First-principles data

| crystal | space group | functional | formation energy [eV per atom] | observed |
|---|---|---|---|---|
| La2SeS2 | P-3m1 | HSEsol | -2.4 | - |
| In2BiO5 | C2/c | DFT-r2SCAN | -1.5 | - |
| CuRhLa | Pnma | DFT-r2SCAN | -0.5 | - |
| AgBi3S5 | C2/m | r2SCAN+rVV10 | -0.4 | formation enthalpy = -323.4 kJ/mol (298 K, EMF) |